| formula | space group | method | result |
|---|---|---|---|
| CaPdBi₃ | Amm2, orthorhombic | r2SCAN+rVV10 | CIELAB lightness L* 84; a* 0.00; CIE b* 10; colour coordinate C* (CIELAB) 10 |
| Rh₃GeB | P4/mbm, tetragonal | DFT-r2SCAN | average Bader charge of Rh -0.21 e; average Bader charge of Ge 0.52 e; average Bader charge of B 0.10 e |
| ordered LiI₀.₇₅Br₀.₂₅ | Pmn2₁, orthorhombic | r2SCAN+rVV10 | iodine 5p occupation number per atom 5.7; occupied I 5p band center relative to the valence band maximum -0.86 eV; bromine 4p occupation number per atom 5.7; occupied Br 4p band center relative to the valence band maximum -1.83 eV |
| La₂PdAu₃Ga₄ | P-4m2, tetragonal | DFT-r2SCAN | La 5d PDOS at E_F (states/eV/La atom) 0.85; La 4f PDOS at E_F (states/eV/La atom) 0.087; Pd 4d PDOS at E_F (states/eV/Pd atom) 0.27; Au 5d PDOS at E_F (states/eV/Au atom) 0.11; Ga 4s PDOS at E_F (states/eV/Ga atom) 0.042; Ga 4p PDOS at E_F (states/eV/Ga atom) 0.48 |
| CsAgBaBr₄ | P2₁/m, monoclinic | r2SCAN+rVV10 | principal component of the electric field gradient at the barium site -6.55 ×10²¹ V/m²; η_Q(Ba) 0.94; modulus of the barium nuclear quadrupole coupling e²Qq/h 37.4 MHz; position of the highest-frequency peak in the barium NQR spectrum 21.3 MHz |
| RbCoH₄ | C2/m, monoclinic | DFT-r2SCAN | hole effective mass along the c axis 0.60 mₑ; m_h* (∥ b) 15 mₑ; effective hole mass m_h along the reciprocal axis a* 27 mₑ |
| vanadium disulfide | P-6m2, hexagonal | r2SCAN+rVV10 | rate of change of the band gap with pressure -78.1 meV/GPa; calculated volume deformation potential of the band gap a_V 2.13 eV; calculated slope of the minimum direct gap vs. ln(V/V_0) -0.83 eV; slope of ln(magnetic moment) vs. ln(volume) 0.35; incompressibility K 27.3 GPa |
| Zr₂V₄Sn₃C₃ | C2/c, monoclinic | DFT-r2SCAN | Zr 4d PDOS at E_F (states/eV/Zr atom) 0.46; V 3d PDOS at E_F (states/eV/V atom) 1.15; Sn 5s PDOS at E_F (states/eV/Sn atom) 0.032; Sn 5p PDOS at E_F (states/eV/Sn atom) 0.19; C 2p PDOS at E_F (states/eV/C atom) 0.089 |
| MgTi₂ | Cmcm, orthorhombic | DFT-r2SCAN | titanium 3d occupation number per atom 3.0; occupied Ti 3d band center relative to the Fermi level -1.17 eV |
| CaFe₂(PO₄)₂(OH) | Pbam, orthorhombic | r2SCAN+U | average volume of calcium atoms by Bader partitioning 12.4 Å^3; average volume of iron atoms by Bader partitioning 8.5 Å^3; average volume of hydrogen atoms by Bader partitioning 1.5 Å^3; average volume of phosphorus atoms by Bader partitioning 2.8 Å^3; average volume of oxygen atoms by Bader partitioning 14.4 Å^3 |
| Mg₂Ir₅SiB₂ | P4/mbm, tetragonal | DFT-r2SCAN | CIELAB lightness L* 72; a* -1; CIE b* -1; colour coordinate C* (CIELAB) 2 |
| Rb5SrNbP4 | Cc | DFT-HSE06 | calculated band gap 1.65 eV |